Computed values

According to BEEF-vdW on rev-vdW-DF2 geometries, an ordered monolayer of the carboxylic acid C5H10O2 (R-COOH → RCOO* + H*, R = butyl, H* on a surface anion) on adsorbate-free rutile-type GeO2(110) (Γ = 2.8 molecules nm⁻², 1/cell) (remark: not checked against measurements; sensitive to the slab's thickness) has a SAM formation energy per molecule vs the unfunctionalized surface and gas-phase precursor (negative if exothermic) of -1.85 eV.

At the HSE06 hybrid DFT level, the H-decorated V_O near the interface between Al2O3 and GaN(0001) (1.1 Å deep in a-Al2O3 on Ga-face GaN (0001), interface 1) (remark: one site in one model; includes a wider rearrangement of the stack; not checked against measurements) shows a dissociation energy for release of a free H atom, defect charge q = +1 in both initial and final states of 3.55 eV and an E_bind(H) (isolated-atom reference, exothermic positive, E_F = E_CBM of GaN) of 2.69 eV.